Calculated properties

| Crystal | Space group | System | Functional | Remark | Result |
|---|---|---|---|---|---|
| CsCeS2 | R-3m | - | PBE0 | doubtful | calculated largest Eg near the Fermi energy 3.089 eV |
| Hf₃TaSe₈ | P3̄m1, #164 | neutral Ta-on-Hf antisite defect (TaHf) (site 2 of 2), 36-atom cell | r2SCAN+D3(BJ) | - | near-Fermi-level density of states (DOS, window half-width ≈ 0.4 eV) 0.317 states/eV per atom |
| IrBiSb | P2₁/c, #14 | - | SCAN+rVV10 | doubtful: it includes the strain energy of another functional's geometry | E_form -0.25 eV atom⁻¹ |
| NiPd₃Ge₄ | Cc, #9 | - | r²SCAN | - | average distance between Ni and its 10 nearest neighbours 2.676 angstrom; average distance between Pd and its 10 nearest neighbours 2.710 angstrom |
| HgSb2 | I41/amd | (110) surface, 8.2 Å film | GGA-PBEsol | - | conduction band minimum below the vacuum level 3.80 eV |
| beta-Ti₃Au | - | Ag substitutional on Ti (AgTi), 1 in 24 | SevenNet-l3i5 (machine-learned potential) | - | substitution energy E_sub 0.82 eV |
| Mo₃PtSe₄Te₄ | R3m, #160 | - | HSE | - | calculated band-gap energy 0.00 eV |
| Ta₂Rh₃ | Fdd2, #43 | neutral Rh vacancy defect (VRh) (site 1 of 2), 30-atom cell, Rh-rich | r2SCAN+D3(BJ) | - | formation energy E_f 2.52 eV |
| copper germanium selenide | Cm, #8 | Co substitutional on Ge (CoGe), 1 in 5 | GGA-PBEsol | - | near-Fermi-level density of states (DOS, window half-width ≈ 0.4 eV) 0.312 states/eV per atom; spin polarization near the Fermi level 4.73 %; net μ_spin per cell 1.871 Bohr magnetons; max. atomic spin moment ms 1.515 Bohr magnetons |
| K₂YSbSe₄ | P2/m, #10 | N substitutional on Se (NSe) (next to 1 Sb and 2 Y), 1 in 16 | HSE | doubtful: it includes the strain energy of another functional's geometry | substitution energy E_sub 3.24 eV |
| Cs₂LiMnH₆ | P3̄m1, #164 | - | TASK | doubtful: the moment doesn't fit the electron count, so bands are partly filled on this k-mesh | max. atomic spin moment ms 3.152 Bohr magnetons |
| K2PuCl6 | C2/m | (110) surface, 11.7 Å film | HSE | - | conduction band minimum below the vacuum level 4.93 eV |